formula  symmetry  system  method  mean outward NN displacement Δr around the defect [Å]  max. displacement of host atoms [Å]
Ta2CoAl3  R-3m  neutral Ta vacancy, 24-atom cell  r²SCAN  0.009  0.058